{"compound": "K6Cu2SnAs4", "space_group": "I222", "method": "DFT-r2SCAN", "density [g/cm³]": 3.26, "energy above competing phases [meV/atom]": 78, "cohesive energy [eV/atom]": 2.55}
{"compound": "Li15Cu8Sn6", "space_group": "P-3", "method": "DFT-r2SCAN", "density [g/cm³]": 4.76, "cohesive energy [eV/atom]": 2.83, "states at Fermi level [per eV per atom]": 0.272}
{"compound": "ThGe2O6", "space_group": "No. 155", "method": "DFT-r2SCAN", "density [g/cm³]": 7.66, "energy above competing phases [meV/atom]": 259, "cohesive energy [eV/atom]": 5.77}
{"compound": "MgGa2", "space_group": "Imma", "method": "DFT-PBEsol", "density [g/cm³]": 4.95, "states at Fermi level [per eV per atom]": 0.35}
{"compound": "BaIr2P2", "space_group": "No. 139", "method": "DFT-PBEsol", "density [g/cm³]": 9.99, "states at Fermi level [per eV per atom]": 0.53}
{"compound": "ScVB4", "space_group": "No. 191", "method": "DFT-r2SCAN", "density [g/cm³]": 4.38, "energy above competing phases [meV/atom]": 26, "cohesive energy [eV/atom]": 6.44, "states at Fermi level [per eV per atom]": 0.19}
{"compound": "NaNiSb2", "space_group": "No. 164", "method": "DFT-r2SCAN", "density [g/cm³]": 5.73, "cohesive energy [eV/atom]": 3.04, "states at Fermi level [per eV per atom]": 0.242}
{"compound": "Ba5O4S", "space_group": "No. 12", "method": "rev-vdW-DF2", "density [g/cm³]": 5.57}
{"compound": "Bi2Sb2Si2Se3", "space_group": "No. 164", "method": "r²SCAN+D4", "density [g/cm³]": 6.11}
{"compound": "TaNbB4", "space_group": "P6/mmm", "method": "DFT-r2SCAN", "density [g/cm³]": 9.57, "energy above competing phases [meV/atom]": 32, "cohesive energy [eV/atom]": 7.25, "states at Fermi level [per eV per atom]": 0.32}
{"compound": "CuNbCl6", "space_group": "R3", "method": "DFT-r2SCAN", "density [g/cm³]": 3.07, "cohesive energy [eV/atom]": 3.53}
{"compound": "Tm4Pt17Al3", "space_group": "No. 123", "method": "DFT-r2SCAN", "density [g/cm³]": 17.63, "energy above competing phases [meV/atom]": 14, "states at Fermi level [per eV per atom]": 0.37}
{"compound": "LuGeTaO6", "space_group": "No. 149", "method": "r²SCAN+rVV10", "density [g/cm³]": 8.27, "energy above competing phases [meV/atom]": 77, "cohesive energy [eV/atom]": 6.73}
{"compound": "LaSbS", "space_group": "No. 139", "method": "DFT-PBEsol", "density [g/cm³]": 6.35, "states at Fermi level [per eV per atom]": 0.11}
{"compound": "Cs2LuCuBr6", "space_group": "No. 225", "method": "DFT-r2SCAN", "density [g/cm³]": 5.06, "energy above competing phases [meV/atom]": 38, "cohesive energy [eV/atom]": 3.50}
{"compound": "Cs3LiAuI5", "space_group": "No. 8", "method": "r²SCAN+rVV10", "density [g/cm³]": 4.99, "cohesive energy [eV/atom]": 2.82}